Calculated properties

| Formula | Case | Theory | Remark | Result |
|---|---|---|---|---|
| methylated a-SiO₂ (SiOCH model) with 2.8 Si-CH₃ and 1.4 OH per nm² | reaction [C4H9O3P]H* + RuCp2 → [C4H9O3P]Ru(C5H5)* + CpH (RuCp2 = bis(cyclopentadienyl)ruthenium) at a full inhibitor layer of butylphosphonic acid (bound by BuPO3H2 + OH* → PC4H10O3* + H2O; 0.7 per nm²), 1.45 nm² supercell, gas pressure 10 Pa | transition-state theory on ωB97M-V//r²SCAN+rVV10 | not checked against measurements; one patch of a glass that a learned potential made; the slab may have a lower form; with estimated vibrations | Ea(from adsorbed state, 250 °C) in the Arrhenius rate law 2.55 eV; log10(k/s⁻¹) from the adsorbed state at 250 °C -12.5; log10 of the reverse rate constant in s⁻¹ at 250 °C 4.3; EA (Arrhenius) for volatile product desorption at 250 °C 0.90 eV; log10 k_des (k_des in s⁻¹) for the gaseous product at 250 °C 9.9; log10 of the reactive uptake coefficient at 250 °C -22.0 |
| β-Si3N4(0001) with 6.0 Si-H and 6.0 NH per nm² | reaction Si-H* + SiMe3(NMe2) → Si-NMe2* + SiHMe3 (SiMe3(NMe2) = (dimethylamino)trimethylsilane), 1.50 nm² cell, gas at 10 Pa | transition-state theory on optB88-vdW//r²SCAN+rVV10 | r2SCAN+rVV10 missed its lab check on sticking probabilities; with estimated vibrations | Ea(from adsorbed state, 250 °C) in the Arrhenius rate law 2.24 eV; log10(k/s⁻¹) from the adsorbed state at 250 °C -11.4; log10 of the reverse rate constant in s⁻¹ at 250 °C -8.2; log10 of the reactive uptake coefficient at 250 °C -23.1 |